Simulation summary

We ran r2SCAN+rVV10 on polar o-HfO2 co-doped with cation-site Gd (6.25%) and anion-site F (3.12%) (zero stress, single Hf30Gd2O62F2 SQS, single domain, axis 1 ∥ long axis, axis 3 ∥ P (fluorite reference)) (remark: not checked against measurements) and found that its e33 is -1.37 C m⁻², its e31 is -1.53 C m⁻², its e32 is -1.37 C m⁻², its e15 is -0.22 C m⁻² and its e24 is 0.66 C m⁻².
We ran DFT (PBEsol) on polar o-HfO2 co-doped with cation-site Al (6.25%) and anion-site F (3.12%) (zero stress, single Hf30Al2O62F2 SQS, single domain, axis 1 ∥ long axis, axis 3 ∥ P (fluorite reference)) (remark: not checked against measurements) and found that its e33 is -1.55 C m⁻², its e31 is -2.17 C m⁻², its e32 is -1.39 C m⁻², its e15 is -0.78 C m⁻² and its e24 is 0.66 C m⁻².
We ran DFT-LDA on zinc- and zirconium-codoped wurtzite AlN, with 8.33% and 8.33% of cation sites occupied, respectively ((0001) film, equibiaxial strain +3%, one SQS realization (Al40Zn4Zr4N48), single polarization domain) (remark: not checked against measurements) and found that its e33 is 2.82 C m⁻², its e31 is -0.56 C m⁻², its e15 is -0.17 C m⁻² and its piezoelectric stress constant e31,f of a clamped thin film is -2.08 C m⁻².
We ran DFT-LDA on wz-Ga0.75Sc0.25N with a cation-site In concentration of 16.7% (unstressed single-domain crystal, disorder represented by a single Ga28Sc12In8N48 quasirandom cell) (remark: not checked against measurements) and found that its e33 is 1.54 C m⁻², its e31 is -0.57 C m⁻², its e15 is -0.31 C m⁻² and its piezoelectric stress constant e31,f of a clamped thin film is -1.32 C m⁻².
We ran r2SCAN meta-GGA on Y,Ce-codoped polar orthorhombic (Pca2_1) ZrO2 with Y on 12.5% and Ce on 6.25% of the cation sites and compensating vacancies on 3.12% of the O sites (zero stress, single Zr26Y4Ce2O62 SQS, single domain, axis 1 ∥ long axis, axis 3 ∥ P (fluorite reference)) (remark: not checked against measurements; the polar phase is strongly distorted) and found that its e33 is -0.43 C m⁻², its e31 is -0.20 C m⁻², its e32 is -0.90 C m⁻², its e15 is 0.06 C m⁻² and its e24 is 0.79 C m⁻².
When polar orthorhombic (Pca21) Hf0.5Zr0.5O2 with Ga on 18.8% of the cation sites and compensating vacancies on 4.69% of the O sites (stress-free, one quasi-random Hf13Zr13Ga6O61 cell, single domain, axis 1 the long one and 3 along the polarization as counted from fluorite) is calculated with DFT (PBEsol) (remark: not checked against measurements), the e33 is -1.41 C m⁻², the e31 is -0.75 C m⁻², the e32 is -0.99 C m⁻², the e15 is 0.02 C m⁻² and the e24 is 0.55 C m⁻².
When calcium- and tantalum-codoped wurtzite GaN, with 25% and 12.5% of cation sites occupied, respectively (unstressed single-domain crystal, disorder represented by a single Ga30Ca12Ta6N48 quasirandom cell) is calculated with r2SCAN+rVV10 (remark: not checked against measurements; functionals disagree widely), the e33 is 0.27 C m⁻².
When Pca2₁ HfO2 with 6.25% Al on cation sites, compensated by vacancies on 1.56% of O sites ((001) layer strained biaxially by -1%, random alloy modelled by a single Hf30Al2O63 SQS, no domain walls, long axis as 1 and polarization direction as 3, fluorite taken as the nonpolar reference) is calculated with DFT-LDA (remark: not checked against measurements), the e33 is -0.79 C m⁻², the e31 is -0.35 C m⁻², the e32 is -1.29 C m⁻², the e15 is 0.06 C m⁻² and the e24 is 1.06 C m⁻².